Within a mean-field microkinetic model on rev-vdW-DF2 (worse than guessing on published processes), thermal ALD of Rh on Rh(111) from [RhCl(CO)2]2, then Si2H6 (doses: 10 Pa for 2 s then 100 Pa for 10 s, with 5 s purges) (remark: this model missed its lab check; the model has no sink for the precursor's carbon, so any that stays limits growth; some by-products' volatility is assumed; by-products leave only because the model's crowding weakens their binding; self-limited growth, with solid Rh2Si favoured) is found to have a net GPC (Rh, 200 °C) of 29 atoms/nm².